DFT results

We ran DD-PBE0 on H interstitial in 3:1:2 (In:W:Zn) amorphous In-W-Zn oxide (155-atom cell, configuration 2, Fermi energy at the conduction band edge, ½H2 reference) (remark: a learned potential made the glass; not checked against measurements) and found that its formation energy of the energetically most favourable site, charge +1 is -0.18 eV and its formation energy E_f at the most favorable site for charge -1, with the -1 state restricted to the hydride is -0.33 eV.
We ran HSE06 on the Ti_Mg–N_O center in B1 MgO (charge -1, spin 1, about C2 symmetry, nucleus: Mg with 1 N at 2.07 Å and 5 O at 2.13 to 2.15 Å, 2.93 Å from the atom with the most spin, mean of 2 alike) (remark: the isotropic part lacks core polarization) and found that its A_iso(²⁵Mg) is -0.43 MHz and its anisotropic ²⁵Mg hyperfine coupling constant b (A∥ = a + 2b) is -0.15 MHz.
When α-In2Se3-structured In2S3 bilayer, back to back with the fourfold sides outermost, AbBcA BaCcB → AbBcA CbAaC sliding (at 1 GPa vertical pressure, sites listed from the bottom up, capitals for anions) is calculated with LDA (remark: not checked against measurements; a layer's own planes slip at some shifts, so it may keep its form only by symmetry; a change to the β form may be easier than sliding), the barrier height along the sliding path is 34.66 meV per unit cell and the areal sliding energy barrier is 2.736 meV/Å².
We ran RPBE//r2SCAN+rVV10 on initially bare Si(111), with adatoms and rest atoms (2×2), after adsorbing 5.2 I per nm² (1.53 nm² cell) (remark: a rebuilt layer, which a real surface needn't reach; r2SCAN+rVV10 missed its lab check on level shifts) and found that its E_vac(modified) − E_vac(unmodified), each relative to the potential deep in the slab is 0.20 eV.